DFT results

Crystal & Space group & Case & Theory & Formation enthalpy [eV] \\
\hline
TiGeO$_{4}$ & Cmcm & neutral O vacancy, O-rich & r2SCAN & 3.01 \\
ordered Sn$_{0.5}$Ge$_{0.5}$O$_{2}$ & Cmmm & neutral O vacancy, O-rich & HSE06 & 4.00 \\
Y$_{2}$Zr$_{2}$N$_{3}$ & C2/m & neutral N vacancy, N-rich & r2SCAN & 4.11 \\
Sr$_{3}$Ga$_{2}$P$_{4}$ & C2/c & neutral Ga vacancy, Ga-rich & r2SCAN & 3.20 \\
AgInTeSe & I2$_{1}$2$_{1}$2$_{1}$ & neutral Se vacancy, Se-rich & r2SCAN+rVV10 & 2.17 \\
Zn$_{2}$Al$_{3}$CrO$_{8}$ & R$\bar{3}$m & neutral O vacancy, O-rich & r2SCAN & 5.84 \\
Ca$_{4}$Ag$_{3}$Zn & Pmm2 & neutral Ca vacancy, Ca-rich & r2SCAN & 1.99 \\
CuHg2InS4 & Pmn21 & neutral S vacancy, S-rich & r2SCAN+rVV10 & 1.63 \\
LaRuIn$_{5}$ & P4/mmm & neutral La vacancy, La-rich & r2SCAN & 3.49 \\
Ti2ZnN & P63/mmc & neutral N vacancy, N-rich & r2SCAN & 5.03 \\
ordered Mg$_{0.5}$Hg$_{0.25}$Cd$_{0.25}$S & I$\bar{4}$2m & neutral Cd vacancy, Cd-rich & r2SCAN+rVV10 & 4.06 \\
Li$_{2}$CdTiO$_{4}$ & I$\bar{4}$2m & neutral O vacancy, O-rich & r2SCAN & 4.97 \\
Hf4ON & P21/c & neutral N vacancy, N-rich & r2SCAN & 3.74 \\
Ca$_{2}$IrO$_{4}$ & P$\bar{6}$2m & neutral O vacancy, O-rich & r2SCAN & 3.69 \\
BaPd$_{2}$Zn$_{2}$ & Fddd & neutral Ba vacancy, Ba-rich & r2SCAN & 2.97 \\
Ba$_{2}$FeNbO$_{6}$ (BFN) & Fm$\bar{3}$m & neutral O vacancy, O-rich & r2SCAN & 4.25 \\
hexagonal Al$_{3}$Pd$_{2}$U & P6/mmm & neutral Al vacancy, Al-rich limit & r2SCAN & 2.20 \\
Y$_{6}$Cu$_{2}$Ag & Immm & neutral Cu vacancy, Cu-rich & r2SCAN+rVV10 & 0.79 \\
cubic perovskite strontium germanate & - & neutral Ge vacancy, Ge-rich & r2SCAN & 9.08 \\
Ag2BeSiSe4 & I-4 & neutral Se vacancy, Se-rich & r2SCAN & 2.26 \\
La$_{3}$IrGe$_{2}$ & Pnma & neutral La vacancy, La-rich & r2SCAN & 3.38 \\
Mn2FeCr3O8 & R-3m & neutral Cr vacancy, Cr-rich & r2SCAN+U & 6.52 \\
LaRh3Ga2 & P6/mmm & neutral Rh vacancy, Rh-rich & r2SCAN & 1.78 \\
3R-indium monoselenide & - & neutral Se vacancy, Se-rich & r2SCAN+rVV10 & 2.58 \\